Simulation summary

a free-standing (101) film of 6 cation layers cut from tetragonal (P42/nmc) ZrO2, indexed on a 3.6 × 3.6 × 5.2 Å cell, bare, doped with 1 Hf for Zr per 45 Å² cell, dopants in the middle layers / r2SCAN+rVV10 (remark: not checked against measurements) / mean effective coordination number of Hf: 6.8 / mean bond length of Hf: 2.148 Å / mean Bader charge of Hf: 2.68 e / mean change in the bond vectors far from the dopants: 0.02 Å